Computed values

Formula & Space group & Case & Functional & Remark & Top optical phonon [cm-1] \\
\hline
intermetallic MnRh$_{2}$ & C2/m, No. 12 & at the lattice parameters of MnPd$_{2}$ & r²SCAN & without LO-TO splitting & 196 \\
Ba4N2FI & R-3m & - & PBEsol0 & without LO-TO splitting & 432 \\